{"compound": "Co1 Te2 Zn1", "space_group": "P-3m1", "system": "+1.5% uniaxial strain parallel to [11-20]", "method": "RPBE", "calculated energy band gap [eV]": 0.00}
{"compound": "Cd1 Hg5 Te6", "space_group": "Pm", "method": "Stillinger-Weber (force field)", "G_VRH [GPa]": 15.27, "Young's modulus (Voigt–Reuss–Hill average) [GPa]": 40.91, "polycrystalline Poisson's ratio ν (Hill average)": 0.339, "polycrystalline longitudinal sound velocity [km s⁻¹]": 2.852, "S-wave velocity of the polycrystalline material [km s⁻¹]": 1.407, "θ_D from elastic constants [K]": 145.5}
{"compound": "SnGeSi", "space_group": "Imm2", "system": "+1.6% biaxial strain in the (100) plane", "method": "SCAN", "electronic DOS in a window of about ±0.2 eV centered on the Fermi energy [states/eV per atom]": 0.085}
{"compound": "Au5Sb", "space_group": "R32", "method": "PW91", "remark": "without LO-TO splitting", "top zone-centre optical mode [cm^-1]": 144}